* non-crystalline Ga-Zn oxide of metal composition Ga:Zn = 5:1, O atom (bonded to 2 Ga and 1 Zn; 3.22 Å from the defect) at interstitial H (charge -1; as a hydroxyl; nearest metals Ga at 2.5 Å, Zn at 2.5 Å, Ga at 2.6 Å, Ga at 2.7 Å and Ga at 2.9 Å): DFT-r2SCAN (remark: such values missed their lab check; a learned potential made the glass; metals trap two of the electrons) C_Q(¹⁷O) 5.60 MHz, quadrupole asymmetry parameter η 0.52
* amorphous In-Ga-Zn oxide (In:Ga:Zn = 2:3:1), O atom (bonded to 1 In and 2 Ga; 3.18 Å from the defect) at an O vacancy (charge 0; the missing O was bonded to 3 In; nearest metals In at 1.4 Å, In at 2.1 Å, In at 2.2 Å, Ga at 3.1 Å and Zn at 3.3 Å): HSE06 on r²SCAN geometries (remark: such values missed their lab check; a learned potential made the glass) C_Q(¹⁷O) 6.20 MHz
* non-crystalline In-Zn oxide of metal composition In:Zn = 2:1, O atom (bonded to 3 In; to 4 In without the defect; 2.44 Å from the defect) at interstitial H (charge -1; as a hydroxyl; nearest metals In at 2.4 Å, In at 2.5 Å, In at 2.6 Å, Zn at 2.6 Å and In at 2.9 Å): DFT-r2SCAN (remark: such values missed their lab check; a learned potential made the glass; the structure isn't a minimum in HSE06; it may ionize in a larger cell; metals trap two of the electrons, and in HSE06 such forms are almost never as stable as charge +1; includes a lasting rearrangement of the glass) C_Q(¹⁷O) 4.69 MHz, quadrupole asymmetry parameter η 0.14
* amorphous mixed oxide of indium, gallium and zinc in the atomic proportions 4:1:1, O atom (bonded to 3 In; 2.15 Å from the defect) at interstitial H (charge -1; as a hydroxyl; nearest metals In at 2.6 Å, In at 2.7 Å, In at 2.8 Å, Zn at 3.2 Å and In at 3.2 Å): DFT-r2SCAN (remark: such values missed their lab check; a learned potential made the glass; it may ionize in a larger cell; metals trap two of the electrons, and in HSE06 such forms are almost never as stable as charge +1) C_Q(¹⁷O) 3.08 MHz, quadrupole asymmetry parameter η 0.78
* amorphous In-Ga-Zn oxide (In:Ga:Zn = 1:3:2), O atom (bonded to 2 In and 1 Ga at 1.86 to 2.15 Å), defect-free, quenched sample 8: DFT-r2SCAN (remark: such values missed their lab check; a learned potential made the glass) C_Q(¹⁷O) 4.82 MHz, quadrupole asymmetry parameter η 0.38
* amorphous In-Ga-Zn oxide (In:Ga:Zn = 3:2:1), O atom (bonded to 4 In at 2.10 to 2.33 Å), defect-free, quenched sample 6: HSE06 on r²SCAN geometries (remark: such values missed their lab check; a learned potential made the glass; the sign means little, as η is near 1) C_Q(¹⁷O) -2.13 MHz
* non-crystalline In-Ga oxide of metal composition In:Ga = 1:2, O atom (bonded to 3 Ga; 2.86 Å from the defect) at an O vacancy holding two H (charge 0; as two H on metals; the missing O was bonded to 3 Ga; nearest metals Ga at 1.9 Å, Ga at 2.3 Å, Ga at 2.7 Å, Ga at 3.0 Å and Ga at 3.3 Å): DFT-r2SCAN (remark: such values missed their lab check; a learned potential made the glass; includes a lasting rearrangement of the glass) C_Q(¹⁷O) 5.05 MHz, quadrupole asymmetry parameter η 0.43
* amorphous mixed oxide of indium, gallium and zinc in the atomic proportions 2:1:1, O atom (bonded to 2 In, 1 Ga and 1 Zn; 2.86 Å from the defect) at an O vacancy (charge 0; the missing O was bonded to 1 In and 2 Ga; nearest metals Ga at 1.1 Å, Ga at 1.7 Å, In at 2.6 Å, In at 3.0 Å and Zn at 3.3 Å): DFT-r2SCAN (remark: such values missed their lab check; a learned potential made the glass; the sign means little, as η is near 1) C_Q(¹⁷O) 1.48 MHz, quadrupole asymmetry parameter η 0.96
* amorphous mixed oxide of indium, gallium and zinc in the atomic proportions 1:2:1, O atom (bonded to 1 In, 1 Ga and 1 Zn at 1.84 to 2.07 Å), non-defective cell, melt-quench realization 6: DFT-r2SCAN (remark: such values missed their lab check; a learned potential made the glass) C_Q(¹⁷O) 4.84 MHz, quadrupole asymmetry parameter η 0.19
* amorphous InGaZnO4 (cooled at 270 K/ps), O atom (bonded to 2 In, 1 Ga and 1 Zn; to 2 In and 1 Ga without the defect; 3.73 Å from the defect) at an O vacancy with one H 4.0 Å away (charge +1; as H on metal; the missing O was bonded to 1 In and 2 Zn; the metals nearest to the vacant site are Zn at 1.8 Å, In at 2.2 Å, Zn at 2.3 Å, In at 2.8 Å and Ga at 3.1 Å): HSE06 on r²SCAN geometries (remark: such values missed their lab check; a learned potential made the glass; includes a lasting rearrangement of the glass) C_Q(¹⁷O) 5.41 MHz
* non-crystalline Ga-Zn oxide of metal composition Ga:Zn = 2:1, O atom (bonded to 1 Ga and 2 Zn; 3.39 Å from the defect) at interstitial H (charge -1; as a hydroxyl; nearest metals Zn at 2.2 Å, Zn at 2.5 Å, Ga at 2.5 Å, Ga at 2.7 Å and Ga at 2.7 Å): LAK on r²SCAN geometries (remark: such values missed their lab check; a learned potential made the glass; the structure isn't a minimum in HSE06; metals trap two of the electrons; includes a lasting rearrangement of the glass) C_Q(¹⁷O) 5.49 MHz
* amorphous In-Zn oxide (In:Zn = 5:1), O atom (bonded to 3 In; 2.28 Å from the defect) at an O vacancy (charge +2; the missing O was bonded to 3 In; nearest metals In at 1.9 Å, In at 2.1 Å, In at 3.0 Å, In at 3.6 Å and In at 3.7 Å): HSE06 on r²SCAN geometries (remark: such values missed their lab check; a learned potential made the glass; includes a lasting rearrangement of the glass) C_Q(¹⁷O) 5.94 MHz
* amorphous Ga-Zn oxide (Ga:Zn = 1:2), O atom (of a hydroxyl; neighbours Zn at 2.04 Å (which has 4 O), Zn at 2.05 Å (4 O), Zn at 2.12 Å (4 O); H at 0.979 Å; 0.98 Å from the defect) at interstitial H (charge +1; as a hydroxyl; nearest metals Zn at 2.3 Å, Zn at 2.4 Å, Ga at 2.5 Å, Zn at 2.5 Å and Zn at 2.5 Å): LAK on r²SCAN geometries (remark: such values missed their lab check; a learned potential made the glass) C_Q(¹⁷O) -5.58 MHz, quadrupole asymmetry parameter η 0.51
* non-crystalline In-Ga oxide of metal composition In:Ga = 1:5, O atom (bonded to 3 Ga at 1.84 to 1.95 Å) (the lower in coupling of 2 such), non-defective cell, melt-quench realization 7: HSE06 on r²SCAN geometries (remark: such values missed their lab check; a learned potential made the glass) C_Q(¹⁷O) 5.26 MHz
* amorphous In2O3, O atom (bonded to 4 In at 2.10 to 2.24 Å), defect-free, quenched sample 7: HSE06 on r²SCAN geometries (remark: such values missed their lab check; a learned potential made the glass) C_Q(¹⁷O) 2.45 MHz
* Ga2O3 with an amorphous structure, O atom (bonded to 3 Ga at 1.85 to 1.92 Å) (the higher in coupling of 2 such), non-defective cell, melt-quench realization 6: DFT-r2SCAN (remark: such values missed their lab check; a learned potential made the glass) C_Q(¹⁷O) 6.37 MHz, quadrupole asymmetry parameter η 0.24
* amorphous In-Ga-Zn oxide (In:Ga:Zn = 2:1:3), O atom (bonded to 2 In and 1 Ga; 2.94 Å from the defect) at an O vacancy holding one H (charge -1; as H on metal; the missing O was bonded to 3 In and 1 Zn; nearest metals In at 2.0 Å, Zn at 2.4 Å, In at 2.4 Å, In at 2.5 Å and Zn at 2.9 Å): DFT-r2SCAN (remark: such values missed their lab check; a learned potential made the glass; metals trap two of the electrons, and in HSE06 such forms are almost never as stable as charge +1; includes a lasting rearrangement of the glass) C_Q(¹⁷O) 5.26 MHz, quadrupole asymmetry parameter η 0.66
* amorphous Ga-Zn oxide (Ga:Zn = 1:5), O atom (bonded to 4 Zn at 1.95 to 2.05 Å), defect-free, quenched sample 4: HSE06 on r²SCAN geometries (remark: such values missed their lab check; a learned potential made the glass) C_Q(¹⁷O) -0.65 MHz
* non-crystalline In-Zn oxide of metal composition In:Zn = 1:2, O atom (bonded to 4 Zn; to 1 In and 3 Zn without the defect; 3.13 Å from the defect) at an O vacancy (charge +2; the missing O was bonded to 2 In and 2 Zn; nearest metals In at 2.4 Å, Zn at 2.5 Å, Zn at 2.7 Å, In at 2.8 Å and Zn at 2.9 Å): HSE06 on r²SCAN geometries (remark: such values missed their lab check; a learned potential made the glass; includes a lasting rearrangement of the glass) C_Q(¹⁷O) 5.31 MHz
* amorphous mixed oxide of indium, gallium and zinc in the atomic proportions 5:1:6, O atom (bonded to 1 In, 1 Ga and 1 Zn; 2.98 Å from the defect) at an O vacancy with one H 2.7 Å away (charge -1; as H on metal; the missing O was bonded to 2 In and 2 Zn; the metals nearest to the vacant site are In at 1.7 Å, Zn at 1.9 Å, In at 2.0 Å, Zn at 2.7 Å and Ga at 3.6 Å): DFT-r2SCAN (remark: such values missed their lab check; a learned potential made the glass; it may ionize in a larger cell; metals trap two of the electrons, and in HSE06 such forms are almost never as stable as charge +1) C_Q(¹⁷O) 4.41 MHz, quadrupole asymmetry parameter η 0.24
* amorphous In-Ga-Zn oxide (In:Ga:Zn = 3:1:2), O atom (bonded to 2 In and 1 Ga; 2.60 Å from the defect) at an O vacancy with one H 3.3 Å away (charge -1; as H on metal; the missing O was bonded to 3 In and 1 Zn; the metals nearest to the vacant site are In at 1.7 Å, In at 2.1 Å, In at 2.5 Å, In at 2.7 Å and Zn at 3.7 Å): LAK on r²SCAN geometries (remark: such values missed their lab check; a learned potential made the glass; it may ionize in a larger cell; metals trap two of the electrons, and in HSE06 such forms are almost never as stable as charge +1) C_Q(¹⁷O) 4.79 MHz
* non-crystalline Ga-Zn oxide of metal composition Ga:Zn = 1:1, O atom (bonded to 1 Ga and 2 Zn; to 2 Ga and 2 Zn without the defect; 3.27 Å from the defect) at an O vacancy holding one H (charge +1; as H on metal; the missing O was bonded to 1 Ga and 2 Zn; nearest metals Ga at 1.7 Å, Zn at 2.0 Å, Zn at 2.2 Å, Zn at 2.9 Å and Zn at 3.8 Å): LAK on r²SCAN geometries (remark: such values missed their lab check; a learned potential made the glass) C_Q(¹⁷O) 2.82 MHz
* non-crystalline In-Ga oxide of metal composition In:Ga = 1:1, O atom (bonded to 2 In and 1 Ga at 1.83 to 2.10 Å), non-defective cell, melt-quench realization 6: DFT-r2SCAN (remark: such values missed their lab check; a learned potential made the glass) C_Q(¹⁷O) 4.19 MHz, quadrupole asymmetry parameter η 0.80
* amorphous mixed oxide of indium, gallium and zinc in the atomic proportions 5:1:3, O atom (bonded to 4 In; 3.07 Å from the defect) at an O vacancy (charge +2; the missing O was bonded to 3 In and 1 Zn; nearest metals Zn at 2.2 Å, In at 2.4 Å, In at 2.5 Å, In at 2.6 Å and In at 3.0 Å): DFT-r2SCAN (remark: such values missed their lab check; a learned potential made the glass) C_Q(¹⁷O) 2.90 MHz, quadrupole asymmetry parameter η 0.63
* non-crystalline In-Ga oxide of metal composition In:Ga = 3:1, O atom (bonded to 1 In and 2 Ga at 1.84 to 2.15 Å), non-defective cell, melt-quench realization 6: DFT-r2SCAN (remark: such values missed their lab check; a learned potential made the glass) C_Q(¹⁷O) 4.28 MHz, quadrupole asymmetry parameter η 0.47
* amorphous In-Ga-Zn oxide (In:Ga:Zn = 3:1:1), O atom (bonded to 3 In and 1 Zn at 2.03 to 2.24 Å), defect-free, quenched sample 7: DFT-r2SCAN (remark: such values missed their lab check; a learned potential made the glass) C_Q(¹⁷O) 2.22 MHz, quadrupole asymmetry parameter η 0.81
* amorphous In-Ga oxide (In:Ga = 2:1), O atom (bonded to 4 In; 3.81 Å from the defect) at an O vacancy holding one H (charge +1; as H on metal; the missing O was bonded to 2 In and 1 Ga; nearest metals Ga at 1.9 Å, In at 2.3 Å, In at 2.6 Å, In at 3.2 Å and In at 3.4 Å): DFT-r2SCAN (remark: such values missed their lab check; a learned potential made the glass) C_Q(¹⁷O) -2.98 MHz, quadrupole asymmetry parameter η 0.34
* amorphous In-Ga-Zn oxide (In:Ga:Zn = 10:1:1), O atom (bonded to 4 In at 2.09 to 2.30 Å) (the higher in coupling of 2 such), defect-free, quenched sample 6: DFT-r2SCAN (remark: such values missed their lab check; a learned potential made the glass) C_Q(¹⁷O) 2.91 MHz, quadrupole asymmetry parameter η 0.21
* amorphous mixed oxide of indium, gallium and zinc in the atomic proportions 1:4:1, O atom (bonded to 2 In and 1 Ga; 3.11 Å from the defect) at an O vacancy (charge +2; the missing O was bonded to 2 Ga and 1 Zn; nearest metals Ga at 2.0 Å, Ga at 2.3 Å, Ga at 2.6 Å, Zn at 2.7 Å and In at 3.4 Å): DFT-r2SCAN (remark: such values missed their lab check; a learned potential made the glass; includes a lasting rearrangement of the glass) C_Q(¹⁷O) 6.47 MHz, quadrupole asymmetry parameter η 0.18
* amorphous In-Zn oxide (In:Zn = 1:3), O atom (bonded to 4 Zn at 1.93 to 2.01 Å), defect-free, quenched sample 5: DFT-r2SCAN (remark: such values missed their lab check; a learned potential made the glass) C_Q(¹⁷O) -1.15 MHz, quadrupole asymmetry parameter η 0.85